First-principles data

According to r2SCAN on HSE06 geometries, gallium-site iron in indium gallium zinc oxide (No. 10) (Ga and Zn ordered in rows, charge 0, spin 5/2, about Cs symmetry, nucleus: O with 1 Ga at 1.87 Å, 2 Zn at 1.98 Å and 1 Fe at 2.17 Å, 2.17 Å from the atom with the most spin) has an atomic spin population (Voronoi partitioning) of 0.072 electrons.
At the PBE0-D3(BJ)//ωB97X-D3(BJ) level, an intermediate in the gas-phase ligand-exchange reaction NbF₅ + Al(CH₃)₂Cl → NbClF₄ + Al(CH₃)₂F (singlet, both breaking and forming bonds present) (remark: not checked against measurements) shows a H_rel (298 K, separated reactants as zero) of -110.6 kJ mol⁻¹.